DFT results

According to LDA, the (112̄0) surface plane of rhombohedral ordered Sn₀.₂₅Ge₀.₇₅ (R3m, no. 160) (H-capped slab of thickness 6.3 Å) has a valence band maximum below the vacuum level of 4.66 eV. According to PBEsol, the (100) surface plane of tetragonal CsKS (P4/nmm, no. 129) (15.1 Å thick film) has a valence band maximum below the vacuum level of 3.00 eV. At the rev-vdW-DF2 level, an ultrathin sheet of 16H polytype of cadmium iodide (P6₃mc, no. 186) (layer count 2) shows a valence band maximum below the vacuum level of 6.48 eV. According to PBEsol, the (010) surface plane of orthorhombic SrNiF₄ (Cmc2₁, no. 36) (21.5 Å thick film) (remark: not the ground state) has a valence band maximum below the vacuum level of 5.50 eV. According to r2SCAN+D3(BJ), an ultrathin sheet of orthorhombic BiSbTe₃ (Pmn2₁, no. 31) (1 monolayer) has a valence band maximum below the vacuum level of 5.16 eV. At the HSE06 level, a sheet of CuF3 shows a valence band maximum below the vacuum level of 11.72 eV. According to r2SCAN+D3(BJ)-ATM+SOC, the (010) surface plane of orthorhombic Lu₂S₂Te (Immm, no. 71) (5.2 Å thick film) has a valence band maximum below the vacuum level of 5.86 eV. According to PBEsol, the (001) surface plane of ullmannite-type IrBiSe (6.3 Å thick film) has a valence band maximum below the vacuum level of 4.57 eV. According to HISS, the (010) surface of CaZrO3 (Cmcm) (20.7 Å film) has a valence band maximum below the vacuum level of 4.29 eV. According to LDA, the (100) surface plane of orthorhombic Na₅InO₄ (Pmmn, no. 59) (11.0 Å thick film) has a valence band maximum below the vacuum level of 4.23 eV. At the HSE06 level, the (11-20) surface of RbGeVCl6 (P312) (13.0 Å film) shows a valence band maximum below the vacuum level of 6.68 eV. At the HISS level, the (112̄0) surface plane of rhombohedral Cs₂SnHgBr₆ (R3̄, no. 148) (12.0 Å thick film) shows a valence band maximum below the vacuum level of 6.29 eV. According to HSEsol, the (001) surface plane of orthorhombic CsYbI₃ (Pnma, no. 62) (8.3 Å thick film) (remark: 4f levels left out) has a valence band maximum below the vacuum level of 6.95 eV. At the optB88-vdW level, the (010) surface plane of orthorhombic ordered In₀.₂Ga₀.₂Al₀.₆P (Imm2, no. 44) (7.8 Å thick film) shows a valence band maximum below the vacuum level of 5.61 eV. According to LDA, the (001) surface plane of tetragonal ordered Ge₀.₅Si₀.₅O₂ (P4̄2₁m, no. 113) (5.6 Å thick film) has a valence band maximum below the vacuum level of 8.28 eV. At the HISS level, the (010) surface of Ga3NPSb (Cm) (3.7 Å film) shows a valence band maximum below the vacuum level of 6.14 eV. At the r2SCAN level, the (110) surface plane of tetragonal Ba₃ZnN₂O (P4/mmm, no. 123) (14.4 Å thick film) shows a valence band maximum below the vacuum level of 2.42 eV. According to optB88-vdW, the (100) surface plane of orthorhombic ordered Mg₀.₅Zn₀.₅Se (Pna2₁, no. 33) (10.6 Å thick film) has a valence band maximum below the vacuum level of 6.18 eV. At the rVV10 level, an ultrathin sheet of monoclinic ordered Hf₀.₆Zr₀.₂Ti₀.₂Se₂ (Cm, no. 8) (1 monolayer) shows a valence band maximum below the vacuum level of 5.58 eV. At the LDA level, the (110) surface plane of orthorhombic SrCaMgP₂ (Cmc2₁, no. 36) (8.2 Å thick film) shows a valence band maximum below the vacuum level of 3.33 eV. At the r2SCAN+rVV10+SOC level, the (010) surface plane of orthorhombic Ca₂GeS₄ (Fddd, no. 70) (12.1 Å thick film) shows a valence band maximum below the vacuum level of 6.32 eV. At the PBEsol level, the (112̄0) surface plane of rhombohedral RbLi₂YCl₆ (R3̄, no. 148) (6.5 Å thick film) shows a valence band maximum below the vacuum level of 7.00 eV. At the rMS-RPBEl level, the (010) surface plane of monoclinic ordered In₀.₂Al₀.₈P₀.₂As₀.₈ (Cm, no. 8) (8.1 Å thick film) shows a valence band maximum below the vacuum level of 5.38 eV. According to LDA, a (010)-oriented slab of Ag₂PdF₄ (around 9 Å in thickness, indices relative to the ordered structure's axes) has a valence band maximum below the vacuum level of 6.29 eV. At the rVV10 level, an ultrathin sheet of orthorhombic CdSn₂S₃ (Imm2, no. 44) (1 monolayer) shows a valence band maximum below the vacuum level of 4.63 eV. According to HSE06, the (010) surface of Pb4SnSe2Te3 (Imm2) (9.5 Å film) has a valence band maximum below the vacuum level of 4.68 eV. According to rSCAN, the (010) surface plane of monoclinic Sn₂BiSbTe₅ (Cm, no. 8) (9.3 Å thick film) has a valence band maximum below the vacuum level of 4.62 eV. According to PBEsol, the (112̄0) surface plane of rhombohedral GdTlSe₂ (R3̄m, no. 166) (8.3 Å thick film) has a valence band maximum below the vacuum level of 4.49 eV. According to PBEsol, the (010) surface of CoPTe (Pca21) (11.6 Å film) (remark: doubtful: the k-points may have missed a band edge, or a crossing of bands) has a valence band maximum below the vacuum level of 4.84 eV. According to r2SCAN+D3(BJ)-ATM, the (11-20) surface of La2LuScO6 (P-6m2) (7.5 Å film) has a valence band maximum below the vacuum level of 4.70 eV. At the r2SCAN level, the (100) surface plane of tetragonal lead diselenide (PbSe₂) (I4/mcm, no. 140) (12.8 Å thick film) shows a valence band maximum below the vacuum level of 4.92 eV. According to AM05, the (001) surface plane of orthorhombic Cs₂AgCl (Cmcm, no. 63) (4.9 Å thick film) has a valence band maximum below the vacuum level of 1.85 eV.